single In atom on freestanding 1T-SnS$_{2}$ monolayer with two S vacancies at nearest sites on opposite faces (adsorption configuration, supercell of 46 atoms excluding the adatom) was studied in HSE06+rVV10 on r²SCAN+rVV10 geometries, where its HOMO energy relative to the vacuum level on the atom's side equals -5.52 eV and its E$_{LUMO}$ vs. vacuum level on the side with the atom equals -4.77 eV.
The Ni-S pair ($\mathrm{Ni_{i}}$–$\mathrm{S_{Si}}$) in Si (μ$_{tot}$(q = 0) = 0 μB, μ$_{tot}$(q = -1) = 1 μB, q = 0 in a metastable atomic configuration) was studied in HSE06 (remark: it has rearranged away from the named sites; such values missed their lab check), where its FWHM at 0 K of the luminescence from electron capture by a centre of charge 0 equals 0.11 eV and its emission FWHM at 0 K for hole capture in charge state -1 equals 0.11 eV.
Within scalar-relativistic CCSD(T), an isolated pair of neutral Sc and Tc atoms (lowest electronic state found, relative to the separate atoms) (remark: not checked against measurements) is found to have a two-body interaction energy at 1.5 Å separation of 4.963 eV, a two-body interaction energy at 1.6 Å separation of 1.624 eV and a two-body interaction energy at 2 Å separation of -1.971 eV.
A Ga atom (bonded to 4 O; 3.55 Å from the defect) at interstitial H (charge +1; as a hydroxyl; nearest metals Ga at 2.3 Å, Zn at 2.6 Å, In at 2.6 Å, Zn at 3.1 Å and Zn at 3.4 Å) in low-density amorphous InGaZnO$_{4}$ (5.24 g/cm³) was studied in r2SCAN (remark: not checked against measurements; a learned potential made the glass; without the cell's charged background, about 0.2 eV higher per unit of positive charge; with the core hole its sign may differ), where its initial-state ΔBE(Ga 1s) vs. the Ga mean in the defect-free film equals -0.22 eV and its defect-induced initial-state shift in the Ga 1s binding energy of the same atom equals 0.11 eV.